Computed values

Within transition-state theory on HSE06-D3(BJ)//r2SCAN+rVV10, tricarbonyl(trimethylenemethane)ruthenium adsorbed on a full inhibitor layer of acetylacetone (enol) (bound by Hacac + NH2* → C5H7O2* + NH3; 3.4 per nm²), less one molecule per cell, on amorphous Si3N4 with 4.3 NH2 and 4.3 NH per nm² (1.16 nm² cell, gas at 10 Pa) (remark: not checked against measurements; one patch of a glass that a learned potential made; the slab has a lower form; with estimated vibrations) is found to have a log10 of the equilibrium fractional coverage by the intact molecule, ignoring reactions (250 °C) of -8.8.
Dicarbonyl(cyclopentadienyl)(ethyl)ruthenium adsorbed on a full inhibitor layer of aniline (bound by aniline → C6H6N* + ½ H2; 1.9 per nm²) on bare ruthenium(0001) (slab cell with a surface area of 1.57 nm²) was studied in r2SCAN+rVV10, where its shortest distance from the molecule's O to the surface's Ru equals 2.24 Å, its shortest distance from the molecule's C to the surface's Ru equals 1.91 Å, its height of the precursor's Ru above the undisturbed layer's top heavy atom equals 0.6 Å and its net Bader charge of the adsorbed molecule equals -0.98 e.
the gas-phase reaction RhCp(chd) → Rh(chd) + Cp (chd: 1,3-cyclohexadiene) was studied in PBE0-D3(BJ) (remark: not checked against measurements; a structure keeps a stray imaginary mode), where its bond dissociation enthalpy at 298 K equals 439.4 kJ/mol and its reaction entropy at 298 K and 1 bar equals 217 J/(mol K).
Within ωB97X-D3(BJ), the gas-phase reaction Al(CH3CH(CH3)O)(CH3)2 + Si(OH)(OSiH3)3 → Al(OSi(OSiH3)3)(CH3CH(CH3)O)(CH3) + CH4 (second reactant: a molecular model of a lone silanol; surface modeled: silica) is found to have a Al-C distance (reacting bond in the first reactant) of 1.95 Å, a Al-C Mayer bond order (reacting bond in the first reactant) of 1.08, a Hirshfeld charge on the Al in the first reactant of 0.61 e, a H-O distance (reacting bond in the second reactant) of 0.96 Å and a H-O Mayer bond order (reacting bond in the second reactant) of 0.93.
An O atom (neighbours Zn at 1.93 Å (which has 4 O), Zn at 2.02 Å (4 O), In at 2.06 Å (5 O)) in amorphous InGaZnO_x (In/Ga/Zn molar ratio 4/2/3) (defect-free, melt-quenched sample 1, broadened by 1 eV, energy scale aligned to the experimental peak of ZnO) was studied in r2SCAN with half a core hole (remark: such values missed their lab check; a learned potential made the glass), where its onset of the O K-edge absorption (where the cross-section reaches 0.25 Mb) equals 530.92 eV, its centroid of the O K-edge absorption (over 528 to 548 eV) equals 538.53 eV, its peak energy of the O K-edge absorption (1st of 3 peaks) equals 534.3 eV, its peak energy of the O K-edge absorption (2nd of 3 peaks) equals 541.2 eV and its peak energy of the O K-edge absorption (3rd of 3 peaks) equals 546.1 eV.
One N2 molecule in densified amorphous SiO2 (at one cell's bottleneck, in a ring of 7 Si and 7 O atoms, centred 1.93 Å from the nearest atom of the undisturbed glass, closest contact N to O 2.45 Å) was studied in r2SCAN+rVV10 (remark: not checked against measurements; the glass is a bond-switching model), where its barrier to permeation (highest point of the easiest path through the glass, relative to the free gas) equals 2.03 eV, its barrier to diffusion (highest point of the easiest path through the glass, relative to the lowest site) equals 2.05 eV and its zero-point correction to the barrier to permeation equals 0.07 eV.
Pt/h-BN free-standing monolayer with a pentagon-heptagon grain boundary, tilt angle 21.8°, homoelemental N-N bonds (one Pt atom) (landing site for approach from below) was studied in r2SCAN+rVV10 (remark: this method missed its lab check), where its height above the sheet's mid-plane equals -2.00 Å.
Within HSE06 at r2SCAN's lattice, B on Ga's site next to a vacancy of Ga in wurtzite GaN in P63mc (charge -3, C1 symmetry, local vibrational mode: the 2nd highest of 6 found about its light atoms, in a phonon gap) (remark: its lab check passed, but had no case like this; the defect has a further local mode, which wasn't calculated; further local modes may be missing) is found to have a harmonic wavenumber of 493 cm-1.
the 2D heterojunction of monolayer GaSe and polar α-In2Se3-structured monolayer Ga2Se3 ((1×1)/(1×1) cell, lattice mismatch taken up by the polar layer, its dipole and fourfold-coordinated side facing GaSe) was studied in HSE06 on r2SCAN+rVV10 geometries (remark: not checked against measurements), where its valence band offset (GaSe's edge minus the polar layer's) equals -0.915 eV and its valence band edge of GaSe relative to the vacuum below the polar layer equals -7.485 eV.
An In atom (bonded to 6 O; to 5 O without the defect; 3.90 Å from the defect) at an O vacancy (charge 0; the missing O was bonded to 1 In and 3 Zn; nearest metals Zn at 1.8 Å, Zn at 1.8 Å, Zn at 1.8 Å, In at 2.2 Å and Zn at 3.1 Å) in amorphous In-Zn oxide (In:Zn = 1:3) was studied in r²SCAN (remark: not checked against measurements; a learned potential made the glass; includes a lasting rearrangement of the glass; with the core hole its sign may differ), where its initial-state In 1s binding-energy shift (relative to its element's mean in the defect-free film) equals 0.16 eV and its initial-state In 1s binding-energy shift (relative to the same atom without the defect) equals -0.06 eV.
An O atom (bonded to 1 In and 3 Zn; 3.19 Å from the defect) at interstitial H (charge +1; as a hydroxyl; nearest metals Zn at 2.6 Å, Zn at 2.6 Å, In at 2.6 Å, Zn at 2.8 Å and Zn at 2.8 Å) in amorphous In-Ga-Zn oxide (In:Ga:Zn = 5:1:6) was studied in r²SCAN (remark: not checked against measurements; a learned potential made the glass; includes a lasting rearrangement of the glass; without the cell's charged background, about 0.2 eV higher per unit of positive charge; with the core hole its sign may differ), where its initial-state O 1s binding-energy shift (relative to its element's mean in the defect-free film) equals -0.32 eV and its initial-state O 1s binding-energy shift (relative to the same atom without the defect) equals -0.04 eV.
Pca2_1 HfO2:Zr (50% of cation sites) with the dopants placed in successive adjacent cation planes perpendicular to the polar phase's c axis (fully relaxed (zero stress), Hf16Zr16O64 supercell, single ferroelectric domain, Voigt axes 1 ∥ long lattice vector and 3 ∥ P counted from fluorite) was studied in HSE (remark: not checked against measurements), where its piezoelectric constant e33 equals -1.35 C/m², its piezoelectric constant e31 equals -1.91 C/m², its piezoelectric constant e32 equals -1.58 C/m², its piezoelectric constant e15 equals -0.31 C/m² and its piezoelectric constant e24 equals 0.60 C/m².
MoOCl4 adsorbed on amorphous WO3 with 4.1 OH per nm² (a model of tungsten's native oxide) (1.46 nm² cell) was studied in transition-state theory on HSE06-D3(BJ)//r2SCAN+rVV10 (remark: not checked against measurements; one patch of a glass that a learned potential made), where its Arrhenius activation energy of molecular desorption (250 °C) equals 1.01 eV, its log10 of the rate constant of molecular desorption in s⁻¹ (150 °C) equals 5.0, its log10 of the rate constant of molecular desorption in s⁻¹ (250 °C) equals 7.3, its log10 of the rate constant of molecular desorption in s⁻¹ (350 °C) equals 8.8 and its log10 of the rate constant of molecular desorption in s⁻¹ (450 °C) equals 9.9.
A C atom (bonded to H and 2 C; one of 5 alike) of intact adsorbed aniline on clean (100)-oriented MgO surface (surface concentration Γ = 0.71 nm⁻²) was studied in PBEsol ΔSCF on r2SCAN+rVV10 geometries (remark: not checked against measurements), where its core-level C 1s binding-energy shift (relative to C bonded to H and 2 C in gaseous aniline, 1.39 and 1.40 Å from its heavy neighbours) equals -0.31 eV.
the 180° ferroelectric domain wall parallel to (010) in the polar orthorhombic (Pca2_1) phase of Hf0.5Zr0.5O2 (with the tetragonal pattern reversed and the polar layers in register, which is locally Pbca, cations ordered in planes that alternate along c, at +1% biaxial strain across the polar axis) was studied in GGA-PBEsol (remark: not checked against measurements), where its wall energy equals -4.9 mJ/m², its barrier for the whole wall to move one step (with oxygen staying in its cation tetrahedron) equals 551.6 mJ/m² and its change in polarization across the wall (with oxygen staying in its cation tetrahedron) equals 101.8 μC/cm².
outward diffusion of H at the ferromagnetic Co(0001) surface (2.1 H atoms per nm², from the lowest-energy site 2.15–4.3 Å below the surface to the lowest-energy site up to 2.15 Å below it, without tunneling) was studied in r2SCAN+rVV10 + harmonic transition-state theory on rescaled rev-vdW-DF2 geometries and vibrations, where its log10 of the rate constant in s⁻¹ (200 °C) equals 4.6, its log10 of the rate constant in s⁻¹ (300 °C) equals 6.1 and its log10 of the rate constant in s⁻¹ (400 °C) equals 7.1.
the gas-phase ligand exchange Ga(C2H5)3 + Si2H6 → GaH(C2H5)2 + CH3CH2SiH2SiH3 was studied in PW6B95-D3(BJ)//ωB97X-D3(BJ) (remark: not checked against measurements), where its reaction enthalpy at 298 K equals -11.8 kJ/mol.
The complex formed by a tin dopant on a gallium site and a vacancy on the oxygen sublattice in indium gallium zinc oxide in P2/m (cation-ordered model, O sublattice site surrounded by 2 Ga + 2 Zn at 1.99 Å on average, spin moment 0 μB at charge +3 and 1 μB at charge +2, higher-energy local minimum at charge +3) was studied in HISS + one-dimensional multiphonon theory with HSE06 coupling (remark: one charge is never the lowest (negative U); the pair isn't bound at some charges; from an extrapolated curve; near or past the s-wave limit, so it only shows fast capture; such values missed their lab check badly, and real capture can be far faster), where its direct multiphonon capture cross-section at 300 K (electron capture at charge +3) equals 1.8e-13 cm².
a vacuum-separated ZrO2 (100) slab containing 6 cation planes and constructed from the nonpolar orthorhombic structure (space group Pbcn) (planes indexed in a 5.0 × 5.6 × 5.2 Å lattice, strained by -1.5% along both in-plane axes, bare surfaces) was studied in HSE06 on r2SCAN+rVV10 geometries (remark: not checked against measurements; the Pbcn crystal isn't quite a minimum; the film left that phase as it relaxed, and what it became depends on the search), where its excess energy per surface area (mean of both faces, relative to the equally strained crystal) equals 1.266 J/m², its energy relative to the bulk monoclinic (P21/c) phase without strain equals 506.7 meV per cation and its magnitude of the difference between its faces' vacuum levels equals 0.01 eV.
The complex formed by an oxygen dopant on a phosphorus site and a zinc dopant on a gallium site in gallium(III) phosphide (total magnetization (μB): 0 for q = 0, 1 for q = -1) was studied in HISS (remark: one charge is never the lowest (negative U)), where its mass-weighted displacement ΔQ between the charge states (0/-1) equals 7.74 amu^½ Å and its largest displacement of an atom between the charge states (0/-1) equals 0.79 Å.
one Li atom on free-standing graphene with a divacancy whose 4 rim atoms are replaced by N was studied in HSE06+rVV10 on r2SCAN+rVV10 geometries (remark: the same calculation in r2SCAN+rVV10 missed its lab check), where its binding energy (at its deepest site, against the free atom, positive if bound) equals 5.29 eV and its energy relative to an adatom on the pristine sheet (at its deepest site) equals -3.97 eV.
lanthanum substituting for aluminum at the 180-degree domain wall on (21-30) in wurtzite AlN (IDB* inversion domain boundary, kinks every 2½ unit cells, wall step by motion of these kinks, defect charge 0, 1 defect per 82 Å² of wall) was studied in r2SCAN on r2SCAN+rVV10 geometries (remark: not checked against measurements), where its size of its energy difference between the two domains equals 0.000 eV.
A surface Si atom (bonded to 3 Si, and to Si of the adsorbate; 0.4 Å below the adsorbate-free surface's top heavy atom; one of 2 alike) beside intact adsorbed SiH2 on Si(100)-p(2×2) (clean, buckled dimers) (surface concentration Γ = 0.85 nm⁻²) was studied in r2SCAN+rVV10, where its shortest bond length Si-Si equals 2.35 Å, its longest bond length Si-Si equals 2.43 Å and its bond length Si-Si (to the adsorbate) equals 2.32 Å.
gaseous RhCp(PH3) (name: (cyclopentadienyl)(phosphine)rhodium) was studied in ωB97M-V//ωB97X-D3(BJ) (remark: the singlet is spin-contaminated, so the true gap may differ much; a ground state's spin is unsure), where its electronic energy of the singlet relative to the triplet equals 0.12 eV.